Calculated properties

## P$_2$S$_7$ (P2$_1$/c)
r²SCAN+rVV10 and r²SCAN results
electron-polaron mass m$_{pol}$: 1.8 m_e
α$_h$: 0.951
hole-polaron binding energy E$_b$: 39 meV
polaron effective mass m$_p$* (holes): 2.0 m_e

## LaP$_7$ (P2$_1$/c)
r2SCAN meta-GGA results
electron-polaron mass m$_{pol}$: 1.0 m_e

## PZT 20/80 (Pb$_5$ZrTi$_4$O$_{15}$) (Cmm2)
r2SCAN meta-GGA results
electron-polaron mass m$_{pol}$: 2.8 m_e

## MgPdTeO6 (P-31c)
r2SCAN meta-GGA results
electron-polaron mass m$_{pol}$: 5.2 m_e
polaron effective mass m$_p$* (holes): 9.8 m_e

## lithium niobate-type magnesium metatitanate
r2SCAN meta-GGA results
electron-polaron mass m$_{pol}$: 9.7 m_e

## Bi$_2$MoO$_6$ (Pca2$_1$)
r2SCAN meta-GGA results
electron-polaron mass m$_{pol}$: 4.6 m_e
polaron effective mass m$_p$* (holes): 11 m_e

## carlfriesite (CaTe$_3$O$_8$)
r2SCAN meta-GGA results
electron-polaron mass m$_{pol}$: 0.79 m_e

## ZnRh2O4 (Fd-3m)
r2SCAN meta-GGA results
electron-polaron mass m$_{pol}$: 0.72 m_e
polaron effective mass m$_p$* (holes): 3.7 m_e

## Y(CN$_2$)F (P2$_1$/m)
r2SCAN meta-GGA results
electron-polaron mass m$_{pol}$: 2.7 m_e
polaron effective mass m$_p$* (holes): 2.8 m_e

## C$_2$H$_{10}$As$_2$N$_2$O$_4$ (C2/c)
r²SCAN+rVV10 and r²SCAN results
electron-polaron mass m$_{pol}$: 4.4 m_e

## CaLaGa3OS6 (P21)
r2SCAN meta-GGA results
electron-polaron mass m$_{pol}$: 0.98 m_e

## bismuth niobate (BiNbO$_4$) (P$\bar{1}$)
r2SCAN meta-GGA results
electron-polaron mass m$_{pol}$: 3.0 m_e